crystal; system; theory; remark; reaction energy from the separated reactants to the separated products [eV]
amorphous Si3N4 with 4.3 NH2 and 4.3 NH per nm²; "reaction N-[C3H7Cl2Si]* + Hf(NMe2)4 → N-Hf(NMe2)3* + [C3H7Cl2Si]NMe2 (Hf(NMe2)4 = tetrakis(dimethylamido)hafnium) at a full inhibitor layer of trichloro(propyl)silane (bound by Si(nPr)Cl3 + H* → SiC3H7Cl2* + HCl; 2.6 per nm²), less one molecule per cell,, 1.16 nm² cell"; ωB97M-V//r2SCAN+rVV10; "not checked against measurements; its edge-sharing tetrahedra may be unusually reactive; one patch of a glass that a learned potential made; the separated products may be too high; the slab has a lower form"; -0.09